First-principles data

HSE12s predicts that Cl6Na2Os [R-3, No. 148] ((0001)-plane biaxial strain: -1%) has a largest atomic spin magnetic moment of 1.688 μB. GFN1-xTB (tight binding) predicts that Ag3BrI2 [Imm2, No. 44] has a bulk modulus B of 40 GPa. GGA-PBEsol gives BrF2I3K2 [I4mm, No. 107] a lowest zone-center optical phonon frequency (negative if imaginary) of 37.03 cm-1. CAM-B3LYP gives PtS3Se3Sn2 [P3m1, No. 156] (at 4.5 GPa) a theoretical smallest valence-to-conduction band gap at the same k-point of 4.270 eV. LDA predicts that Ge2HfNiPd2 [P-4m2, No. 115] (remark: doubtful: it includes the strain energy of another functional's geometry) has a formation energy from the elements of -0.37 eV atom⁻¹. SCAN predicts that InAl3BAs5 [Cm] has a hole effective mass (harmonic mean over directions) of 0.210 m_0. GGA-PBEsol gives Mn7Ni [Pmmm] (+4.5% biaxial strain in the (001) plane) (remark: doubtful) an a of 2.583 Å, a b-axis lattice constant of 5.162 Å, a unit-cell parameter c of 6.626 Å, a calculated density of 8.331 g/cm³, a mean nearest-neighbor separation of 2.456 Å and a shortest Ni–X distance (X in the first shell) of 2.476 Å. BEEF-vdW gives F6In2V [C2/m, No. 12] (↑↓↑↓ spin stacking of (001) planes) a magnetic moment of 0.00 Bohr magnetons per atom.